Computed values

Q: What does DFT (LDA) give for Hf5TaC4 (C2/m)?
A: The B$_{0}$ is 206 GPa.

Q: What does DFT-r2SCAN give for Hf$_{3}$HgN (No. 63)?
A: The B$_{0}$ is 164 GPa.